Simulation summary

reduced-density amorphous InGaZnO4 (ρ = 5.53 g cm⁻³), In atom (with a share of the trapped electrons; neighbours O at 2.13, 2.15, 2.19 and 2.35 Å; nearest metal In at 3.10 Å; 1.92 Å from the defect) at an O vacancy (charge 0; the missing O was bonded to 2 In and 2 Zn; nearest metals In at 1.6 Å, In at 1.9 Å, Zn at 2.4 Å, Zn at 3.1 Å and Ga at 3.6 Å) | r2SCAN meta-GGA (remark: a learned potential made the glass) | excess s-electron population in the atomic sphere over that of the same atom in the absence of the defect 0.07
Ni2CuSn (space group Fm-3m), r2SCAN structure | HSE06 + Boltzmann transport with a constant mean free path (remark: the same calculation in r2SCAN missed its lab check; the lattice has imaginary phonons at 295 K in one or more functionals) | single-band carrier concentration at 295 K from the absolute value of the mean RH 67.1 ×10²² cm⁻³ | Hall mobility μH at 295 K per nanometer of mean free path 0.131 cm²/(V s)
α-aluminium oxide, Zn atom occupying an Al lattice site (Zn_Al), charge +1, spin 1, about C3 symmetry, nucleus: Al with 6 O at 1.84 to 1.98 Å, 1.9 Å from the atom with the most spin, mean of 3 alike | HSE06 hybrid DFT (remark: the isotropic part lacks core polarization) | ²⁷Al isotropic hyperfine coupling constant -6.70 MHz | b(²⁷Al) = (A∥ − A_iso)/2 0.63 MHz
Ru monomer on Cu(100) with a quarter of the first-layer atoms replaced by Ti | DFT (PBEsol) (remark: not checked against measurements; a lower route may have been missed; the adatom is metastable, as it's lower once it enters or rearranges the surface; the added element's arrangement is assumed) | Ea for hopping along the fast-diffusion direction 1.199 eV
amorphous Ga-Zn-O with Ga:Zn = 1:2, O atom (bonded to 1 Ga and 3 Zn; 2.60 Å from the defect) at an O vacancy (charge +2; the missing O was bonded to 1 Ga and 3 Zn; nearest metals Ga at 2.1 Å, Zn at 2.2 Å, Zn at 2.4 Å, Zn at 3.1 Å and Zn at 3.1 Å) | HSE06 on r2SCAN geometries (remark: such values missed their lab check; a learned potential made the glass) | ¹⁷O C_Q -3.39 MHz
α-cristobalite SiO2(101) surface with a single-silanol density of 4.9 nm⁻², reaction O-Sn(NMe2)3* → O-SnH(NMe2)2* + MeN=CH2 (β-hydride elimination; following O-H* + Sn(NMe2)4 → O-Sn(NMe2)3* + HNMe2; the grafted Sn is bonded to one O of the surface), 1.63 nm² cell | rev-vdW-DF2//r2SCAN+rVV10 (remark: not checked against measurements) | E_rxn to the isolated products, best site sampled 1.21 eV
the aqueous cleavage of the Si-O bond of SiF3-OSi(OH)3 (a cluster model of SiO2) by water (helped by H2SO4), 3 further explicit waters, etchant at 1 mol/L, its parts already together, an alternative to the lowest path found, associative path | r2SCAN-D4/SMD//B3LYP-D4 (remark: this method missed its lab check; rough, as a constrained structure stands in for a saddle; the vibrations don't confirm a saddle) | Gibbs energy of activation at 25 °C taken as the largest increase from the reactants or any preceding minimum 58.5 kJ/mol
thermal ALD of Ru on Ru(10-15) from Ru(CH2CHCHCH2)(PhEt), then H2, doses: 10 Pa for 2 s then 100 Pa for 10 s, with 5 s purges, PhEt: ethylbenzene | a mean-field microkinetic model on RPBE//rev-vdW-DF2 (worse than guessing on published processes) (remark: this model missed its lab check; every site acts as a step edge in the model; the precursor already loosens a ligand as it lands; the model has no sink for the precursor's carbon, so any that stays limits growth; self-limited growth, with solid C favoured) | net Ru atom uptake per ALD cycle at 300 °C 12 atoms/nm²
thermal ALD of Mo on Mo(321) from Mo(C6H6)2, then O2, doses: 10 Pa for 2 s then 100 Pa for 10 s, with 5 s purges | a mean-field microkinetic model on RPBE//rev-vdW-DF2 (worse than guessing on published processes) (remark: this model missed its lab check; every site acts as a step edge in the model; the precursor already loosens a ligand as it lands; the model has no sink for the precursor's carbon, so any that stays limits growth; saturation is unsure, as dense layers rebuild the surface; no growth of Mo, with solid Mo4O11 favoured; that may be false, as this functional puts deposition too far uphill; the lack of growth may be false, as a ligand can't leave in the model) | net Mo atom uptake per ALD cycle at 200 °C 0.00 atoms/nm² | net Mo atom uptake per ALD cycle at 300 °C 0.00 atoms/nm² | net Mo atom uptake per ALD cycle at 400 °C 0.00 atoms/nm²
bare silicon (001) surface with a 2×1 reconstruction, band of the Ge-H stretch of GeH bonded to three Si (one mode per cell) at the reacting site after the step AsH3(g) → AsH2* + H* (at neighbouring atoms of two dimers in one row (bare Si and bare Ge)), 2.4 nm² cell | rev-vdW-DF2 (remark: the product may have lower forms) | mean internuclear distance r of the bonds taking part in the stretch 1.549 angstrom
single H trapped at an O vacancy in amorphous In–Ga–O with an In:Ga cation ratio of 2:1, mean over sites | HISS (remark: a learned potential made the glass; not checked against measurements) | ΔE per H for filling the vacancy from H2(g), q = 0 (empty) → +1 (filled), EF = E_CBM (negative = favorable) -0.51 eV | ΔE per H for filling the vacancy from H2(g), q = +2 (empty) → +1 (filled), EF = E_CBM (negative = favorable) -0.37 eV
the gas-phase reaction As(OiPr)3 + H2O → As(OH)(OiPr)2 + iPrOH | PBE0-D3(BJ) (remark: not checked against measurements; the barrier from the reactants' complex may be much higher) | single-step enthalpy barrier at 298 K from separated reactants 87.3 kJ/mol | ΔS‡ (298 K, 1 bar), one step, relative to separated reactants -166 J/(mol K)